Computed values

Compound, Space group, Case, Method, Remark, me* [m_0]
monoclinic Al₂GaInO₆, "Cm, monoclinic", superlattice with a 1 + 1 repeat, DFT (PBEsol), -, 0.30
LaBiTe2F2, P3m1, 1 + 1 superlattice, r2SCAN meta-GGA, -, 0.29
tetragonal ordered Al₀.₅Ga₀.₅P, "P-4m2, tetragonal", superlattice with a 2 + 2 repeat, GLLB-SC, doubtful, 0.36
BaSrTi2O6, P4/mmm, 2 + 2 superlattice, DFT (PBEsol), -, 0.56
tetragonal H₆InMg₂Tl, "P4/mmm, tetragonal", superlattice with a 1 + 1 repeat, r2SCAN meta-GGA, doubtful: the gap is so narrow that the bands may be inverted, 0.25
BrCl₂CsSn perovskite, "P4/mmm, tetragonal", -, MS2, -, 0.12
orthorhombic AlAs₂In₃P₂, "Pmm2, orthorhombic", superlattice with a 2 + 2 repeat, DFT (PBE), -, 0.04
tetragonal AlCdGaS₄, "I-4, tetragonal", superlattice with a 1 + 1 repeat, DFT (PBE), -, 0.23
Sr2ZrTiO6, P4/mmm, 2 + 2 superlattice, DFT (PBE), -, 0.68
rhombohedral Ba₂BrCuO₂, "R-3m, rhombohedral", -, DFT-LDA, -, 0.90
tetragonal ordered BaTe₀.₅Se₀.₅, "P4/mmm, tetragonal", superlattice with a 1 + 1 repeat, DFT (PBEsol), doubtful, 0.34
monoclinic Al₂As₃GaInSb, "P2₁, monoclinic", superlattice with a 2 + 2 repeat, DFT (PBE), -, 0.07
tetragonal GeHf₂O₈Si, "I-4, tetragonal", -, DFT (PBE), -, 1.24
hexagonal Cu₂GaO₄Sc, "P-6m2, hexagonal", superlattice with a 2 + 2 repeat, DFT (PBEsol), -, 0.59
rhombohedral C₂CdO₆Zn, "R32, rhombohedral", superlattice with a 2 + 2 repeat, DFT (PBE), -, 0.71
trigonal MoS₂Te₂W, "P3m1, trigonal", -, DFT-LDA, -, 0.53
trigonal ordered Al₀.₅Ga₀.₅As, "P3m1, trigonal", superlattice with a 4 + 4 repeat, GLLB-SC, -, 0.16
trigonal ordered ZnSe₀.₅Te₀.₅, "P3m1, trigonal", -, DFT (PBEsol), -, 0.09
In2AlGaAs2P2, Pmm2, 2 + 2 superlattice, DFT (PBEsol), -, 0.06
hexagonal MoSeTe, "P6₃mc, hexagonal", -, DFT (PBE), -, 0.55
Al3Ga3P2As4, Pmn21, 2 + 2 superlattice, DFT (PBE), -, 0.09
GaScAs2, R3m, -, DFT (PBE), -, 0.08
chalcopyrite-type zinc germanium phosphide, -, -, r2SCAN meta-GGA, -, 0.36
hexagonal LiSScSe, "P-6m2, hexagonal", superlattice with a 3 + 3 repeat, DFT (PBEsol), "doubtful: differences from other cells or methods may come from unequal k-meshes, smearings or other settings", 1.02